compound	symmetry	case	functional	remark	work function [eV]
ZrGa2-type TiAl2(100) surface	-	9.8 Å thick layer	DFT-LDA	-	4.40
GeSb2Se2Te2	R3m	sheet, 2 layers thick	PBE+rVV10L	doubtful	5.84
TaW2Mo2(100) surface	C2/m	12.9 Å thick layer	GGA-PBEsol	-	4.42
PtPdGeSi(010) surface	P2_1/m	7.2 Å thick layer	DFT-LDA	-	5.01
eta2-AlCu(100) surface	-	15.9 Å thick layer	GGA-PBEsol	-	4.08
CoPt	-	(001) film, about 9 Å thick ({311} on the underlying cubic axes)	GGA-PBEsol	-	5.35
AuSe(010) surface	C2/m	3.7 Å thick layer	r²SCAN	-	4.08
RuNiGe2	P21	(001) surface, 4.7 Å film	GGA-PBE	-	4.54
RuCoAl2(100) surface	P2_1	9.3 Å thick layer	GGA-PBE	-	4.43
SnSi2CGe2(010) surface	Imm2	7.8 Å thick layer	PBEsol+D3(BJ)	-	4.53
PtNiSi2(010) surface	Pmc2_1	5.9 Å thick layer	optB88-vdW	-	4.73
HfSeTe	-	I on the Te site in a sheet, 14.3% I substitution	PW91	doubtful	4.53
ZrRuP(001) surface	Pnma	10.9 Å thick layer	GGA-PBE	-	2.95
WP2	Cmc21	(010) surface, 22.3 Å film	GGA-PBEsol	-	4.95
CeHfN2	-	(110) film, approximately 7 Å thick, {100} in cubic notation, with lutetium replacing the outermost cerium	GGA-PBEsol	doubtful	2.41
RuNi(10-10) surface	R-3m	4.5 Å thick layer	GGA-PBE	-	4.74